DFT results

Task: estimate the ωB97M-V//ωB97X-D3(BJ) result for gas-phase negative ion formation via e⁻ + CFBrI$_2$ → CFI$_2$⁻ + Br (remark: not checked against measurements).
Answer: thermochemical reaction threshold ΔE(0 K) -0.04 eV

Q: What does r²SCAN+rVV10 give for a free-standing (101) film of 6 cation layers cut from tetragonal (P42/nmc) HfO2 (indexed on a 3.6 × 3.6 × 5.2 Å cell, bare, doped with 2 Nd for Hf and 1 O vacancy per 45 Å² cell, dopants in the middle layers) (remark: not checked against measurements; includes the doped film's leaving its phase)?
A: The effective coordination number averaged over Nd sites is 7.65, the mean Nd–ligand bond length is 2.413 Å, the average Bader charge of Nd is 2.18 e, the smallest neodymium–neodymium spacing is 3.65 Å, the minimum distance r$_{min}$ from Nd to the O vacancy site is 4.02 Å and the bond-vector change averaged over bonds far from the dopants is 0.51 Å.

Task: estimate the HSE06 on r²SCAN geometries result for an O atom (bonded to 1 In and 2 Ga at 1.82 to 2.15 Å) in amorphous In-Ga-Zn-O (In:Ga:Zn = 2:2:1) (quenched structure 5, no defects) (remark: such values missed their lab check; a learned potential made the glass).
Answer: C_Q (e²qQ/h) of ¹⁷O 5.46 MHz

Task: estimate the DD-PBE0 on HSE06 geometries result for the B$_\text{Si}$–Cu$_\text{i}$ pair in α-quartz SiO$_2$ (charge -1, spin 1/2, about C2 symmetry, nucleus: O with 2 Si at 1.61 to 1.62 Å, 3.39 Å from the atom with the most spin, mean of 2 alike) (remark: this charge is never the stable one).
Answer: isotropic hyperfine interaction with the oxygen-17 nucleus -4.96 MHz, oxygen-17 anisotropic hyperfine constant b, defined by A∥ = a + 2b -0.71 MHz, nuclear quadrupole coupling constant of ¹⁷O -5.55 MHz and ∫(ρ↑ − ρ↓) dV over the atom's Voronoi cell 0.010 electrons